First-principles data

Task: estimate the HSE06 result for the H interstitial neighboring the H interstitial (H_i–H_i) in Cu2O (space group Pn-3m, cubic) (remark: the host may rearrange around H_i–H_i(-2); the host may rearrange around H_i(-1)).
Answer: Eb for H_i^-1 + H_i^-1 -> (H_i–H_i)^-2 (positive means attraction) 0.55 eV

Q: What does r2SCAN give for SrGaGeH(01-11) (space group P3m1, trigonal) (H termination above Ge, from the bulk band edges)?
A: The ionization energy is 4.10 eV.

Task: estimate the r2SCAN+U+rVV10 result for Ag3NiBr8 (space group C2/m, monoclinic).
Answer: formation energy -0.37 eV per atom

Q: What does r2SCAN give for body-centered cubic Ag3PO4(2 1 1) (O termination above Ag, from the bulk band edges)?
A: The E_vac − E_CBM is 5.87 eV.

Q: What does r2SCAN with HSE06 band edges give for a Na atom occupying a Sr lattice site (NaSr) in aragonite-type SrCO3 (remark: further charges may be stable)?
A: The zero-phonon line for electron capture in charge state 0 is 4.77 eV, the reorganization energy for electron capture by the q = 0 defect is 1.14 eV, the ⟨ħω⟩ (e⁻ capture, initial q = 0) is 66 meV, the S (Huang–Rhys, lower bound) for e⁻ capture at q = 0 is 17.3, the classical activation energy for non-radiative electron capture by a centre of charge 0 is 2.89 eV and the emission maximum assuming radiative electron capture by a center of charge 0 is 3.63 eV.

Task: estimate the r2SCAN result for the (013) surface of Mg6GaGe2 (space group Immm) (ending in 3 Mg over GaGe2).
Answer: E_surf 0.69 J m-2

Q: What does r2SCAN+rVV10 give for Sn5Te6(01-12) (space group R-3m, rhombohedral) (a half-occupied layer of Sn termination above Sn, Te, Te, Te, Sn, Sn and Te)?
A: The work function Φ is 4.51 eV.

Task: estimate the r2SCAN+rVV10 result for anti-Th3P4-type Y4Sb3(1 0 0) (a half-occupied layer of Sb termination above 2 Y).
Answer: Δz of surface Sb (positive away from the slab center) -0.04 Å

Q: What does r2SCAN with HSE06 band edges give for a Si vacancy (VSi) in La2SiO5 (space group P21/c, monoclinic) (Δμ at the growth limit of lowest defect ΔHf) (remark: further charges may be stable)?
A: The formation energy at the VBM for charge state +3 is 0.02 eV, the formation energy at the VBM for charge state +2 is 0.79 eV, the formation energy at the VBM for charge state +1 is 2.35 eV, the formation energy at the VBM for charge state 0 is 3.89 eV, the formation energy at the VBM for charge state -1 is 6.18 eV and the formation energy at the VBM for charge state -2 is 8.35 eV.

Task: estimate the r2SCAN with HSE06 band edges result for a Mg atom occupying a Cu lattice site (MgCu) in Na2Cu4S3 (space group C2/m, monoclinic) (Wyckoff 4i, x = 0.48, y = 0, z = 0.62, growth conditions giving the defect its lowest formation energy) (remark: further charges may be stable).
Answer: formation energy at the VBM for charge state +1 1.02 eV and formation energy at the VBM for charge state -1 2.49 eV

Q: What does r2SCAN give for the (10-10) surface of TiTaGeC (space group P63mc) (ending in Ge (out of TiTaGe) over TiTa (out of TiTaGe) and 2 C)?
A: The E_surf is 1.79 J m-2.

Q: What does r2SCAN+rVV10 give for C34H28CaN2O8P2 (space group C2, monoclinic)?
A: The exfoliation energy (E_exf) is 13.5 meV Å⁻², the exfoliation energy is 12 meV atom⁻¹, the IE (monolayer) is 6.21 eV and the electron affinity of the monolayer is 3.24 eV.